NbSiSe (space group P4/nmm), -0.8% biaxial strain in the (001) plane by HSE06+D3(BJ) -> density of states within about 0.2 eV of the Fermi energy 0.293 states/eV per atom
Zr2AuAl3 (space group R-3m) by r2SCAN -> density of states within about 0.2 eV of the Fermi energy 0.661 states/eV per atom
monoclinic V4 W5 (space group C2/m) by AM05 -> density of states within about 0.2 eV of the Fermi energy 0.730 states/eV per atom
DyNb2Al4 (space group I4/mmm) by WC -> density of states within about 0.2 eV of the Fermi energy 2.765 states/eV per atom, spin polarization near the Fermi level -80.25 %, max. atomic spin moment ms 4.829 μ_B
Cu3In2Sn3 (space group R-3m) by PBEsol -> density of states within about 0.2 eV of the Fermi energy 0.332 states/eV per atom
monoclinic Ba1 Ga2 Mg1 Sb4 Sr1 (space group Cm), lattice parameters set to BaSrMgGa₂As₄ values by r2SCAN -> density of states within about 0.2 eV of the Fermi energy 0.319 states/eV per atom
trigonal Co4 Fe3 Sn2 (space group P3̄m1), lattice parameters set to Fe₃Co₄Ge₂ values by PBEsol -> density of states within about 0.2 eV of the Fermi energy 0.967 states/eV per atom, spin polarization near the Fermi level -58.26 %, max. atomic spin moment ms 2.693 μ_B
hexagonal Mo1 N2 Ti1 (space group P6₃/mmc), +1.5% shear deformation between [11̄00] and [0001] by r2SCAN -> density of states within about 0.2 eV of the Fermi energy 0.425 states/eV per atom, E_strained − E_unstrained 1.539 meV atom⁻¹, shear stress 3.310 GPa
tetragonal Al1 Ga1 Ir4 Ni2 (space group P4/mmm) by LDA -> density of states within about 0.2 eV of the Fermi energy 1.288 states/eV per atom, max. atomic spin moment ms 0.000 μ_B, spin polarization near the Fermi level -2.25 %
cubic B1 Mg2 Pd6 (space group Fm3̄m) by SCAN -> density of states within about 0.2 eV of the Fermi energy 0.325 states/eV per atom
hexagonal C2 Si1 Sn1 Ti4 (space group P6̄m2), -0.5% [112̄0] uniaxial strain by r²SCAN+D3(BJ)-ATM -> density of states within about 0.2 eV of the Fermi energy 0.390 states/eV per atom, E_strained − E_unstrained 0.294 meV atom⁻¹, uniaxial stress (tension positive) -1.324 GPa
rhombohedral Co3 Fe1 Pt3 (space group R3m), lattice parameters set to FeCo₃Ni₃ values by PBEsol (remark: doubtful) -> density of states within about 0.2 eV of the Fermi energy 1.159 states/eV per atom
orthorhombic As2 Cs1 Cu4 Rb1 (space group Pmm2) by PBEsol -> density of states within about 0.2 eV of the Fermi energy 0.144 states/eV per atom
trigonal Al3 Pt2 (space group P3̄m1), -1.2% [0001] uniaxial strain by PBEsol -> density of states within about 0.2 eV of the Fermi energy 0.177 states/eV per atom, E_strained − E_unstrained 1.952 meV atom⁻¹, uniaxial stress (tension positive) -3.334 GPa
TiMnCo6 (space group P4/mmm), +0.5% biaxial strain in the (001) plane by r2SCAN (remark: doubtful) -> density of states within about 0.2 eV of the Fermi energy 0.694 states/eV per atom, spin polarization near the Fermi level -58.27 %, max. atomic spin moment ms 3.340 μ_B
trigonal S4 Se2 Ta1 W2 (space group P3m1), +1.5% (0001) biaxial strain by r²SCAN+D3(BJ) -> density of states within about 0.2 eV of the Fermi energy 0.270 states/eV per atom, E_strained − E_unstrained 7.138 meV atom⁻¹, half-trace of the in-plane stress tensor (compression negative) 3.855 GPa
TaMoRu3Co3 (space group P-4m2) by PBEsol -> density of states within about 0.2 eV of the Fermi energy 0.930 states/eV per atom
Hg7Al (space group Fm-3m) by PBEsol -> density of states within about 0.2 eV of the Fermi energy 0.330 states/eV per atom
hexagonal Cu1 Pt1 Sr2 (space group P6₃/mmc), +1.5% (0001) biaxial strain by PBEsol -> density of states within about 0.2 eV of the Fermi energy 0.671 states/eV per atom, E_strained − E_unstrained 4.454 meV atom⁻¹, half-trace of the in-plane stress tensor (compression negative) 1.486 GPa
Ta2Co2Al (space group P4/mbm), +3% biaxial strain in the (001) plane by PBEsol (remark: doubtful: the k-mesh, or the interpolation on it, may be too coarse) -> density of states within about 0.2 eV of the Fermi energy 0.704 states/eV per atom
cubic Ag1 As1 Ni1 (space group F4̄3m) by PBEsol -> density of states within about 0.2 eV of the Fermi energy 0.619 states/eV per atom, average vF 5.925 10⁵ m/s, isotropic shear modulus μ (Hill approximation) 9.48 GPa, polycrystalline Young's modulus (Hill) 27.74 GPa, C11 152.2 GPa, C12 111.2 GPa
tetragonal Er2 In2 La2 O1 (space group I4/mmm) by r2SCAN (remark: doubtful: the average over energy may be far from the value at the Fermi level itself, and can even change the other way) -> density of states within about 0.2 eV of the Fermi energy 1.609 states/eV per atom
orthorhombic Al2 B2 Ir1 Mn2 (space group Cmmm), lattice parameters set to Mn₂CoAl₂B₂ values by r2SCAN -> density of states within about 0.2 eV of the Fermi energy 0.331 states/eV per atom, spin polarization near the Fermi level 58.20 %, max. atomic spin moment ms 0.608 μ_B
monoclinic Co4 Fe1 Zn1 (space group C2/m) by r2SCAN -> density of states within about 0.2 eV of the Fermi energy 0.550 states/eV per atom, spin polarization near the Fermi level -45.72 %, max. atomic spin moment ms 2.822 μ_B